| Formula | Functional | Si-C bond length in the transition state (breaking bond) [Å] | Rigid-slab imaginary frequency at the first-order saddle point, given as a positive number [cm⁻¹] | net QTAIM charge on the adsorbate in the transition state [e] | ZPVE correction to the forward barrier height [eV] |
|---|---|---|---|---|---|
| reaction Si(CH3)2(N(CH3)2)* → Si(CH3)(N(CH3)2)* + CH3* on W(110) | rev-vdW-DF2 | 2.36 | 228 | -0.45 | -0.05 |